DFT results

PBE+D3 predicts that neutral Li in an interstitial position in CaCH$_2$O$_3$Cl [C2/m] (relative to the pure elements, supercell of 32 atoms) (remark: doubtful: it includes the strain energy of another functional's geometry) has a formation energy E$_f$ of -0.5 eV.